{"compound": "alpha′-Ag₃In", "system": "point defect Nb_{Ag}, 1/24 substitution", "method": "DFT (r2SCAN)", "lattice parameter a [angstrom]": 4.189, "average distance from the impurity site to the 12 nearest atoms [angstrom]": 2.969, "volumetric strain based on volume per atom [%]": 0.256}
{"compound": "orthorhombic indium monobromide (InBr)", "space_group": "Cmcm", "system": "point defect Zn_{In}, 1/12 substitution", "method": "DFT (PBEsol)", "lattice parameter a [angstrom]": 4.541, "b-axis lattice constant [angstrom]": 11.88, "unit-cell parameter c [angstrom]": 4.317, "average distance from the impurity site to the 9 nearest atoms [angstrom]": 3.196, "volumetric strain based on volume per atom [%]": -3.800}